First-principles data

Ag2F2O5P2 (C2/c, #15) by r2SCAN+rVV10 and r2SCAN => strongest infrared line 1212 cm-1, strongest infrared line's intensity 1692 km/mol, total infrared intensity 5188 km/mol, highest polar longitudinal frequency 1294 cm-1
N2O3Ti3 (Cmcm, #63) by r²SCAN => percent change of axes for 1 percent of volume (a) 0.19, percent change of axes for 1 percent of volume (b) 0.43, percent change of axes for 1 percent of volume (c) 0.39